formula & space group & functional & tantalum 5d occupation number per atom & occupied Ta 5d band center relative to the Fermi level [eV] & vanadium 3d occupation number per atom & occupied V 3d band center relative to the Fermi level [eV] & aluminum 3p occupation number per atom & occupied Al 3p band center relative to the Fermi level [eV] \\
\hline
TaV4Al3 & Pmmm & DFT (r2SCAN) & 4.2 & -2.23 & 3.9 & -1.57 & 2.5 & -3.34 \\